At the r2SCAN level, the recoil ejection of AlCl from the surface of initially adsorbate-free Al(111) slab with Cl added at an areal density of 3.6 nm⁻² (kick along the outward normal to the group fragment of 1 Al and 1 Cl as a whole with ligands that it shared with its neighbours, which has 8 Al-Al and 1 Cl-Al bonds to the surface and whose Al lies 3.55 Å below the highest atom, 0.83 nm² cell at 0 K) shows a mean length of its Al–Al bonds with the surface prior to the kick of 2.88 angstrom, an initial length of the Cl–Al bond to the surface of 2.28 angstrom, an intragroup Al-Cl bond length before the kick of 2.51 angstrom, a Q_Bader(group) before recoil of -0.50 e, a Bader charge on the kicked Al atom before the kick of 0.37 e and an average QTAIM charge of the Al atoms directly bonded to it before the impulse of 0.18 e.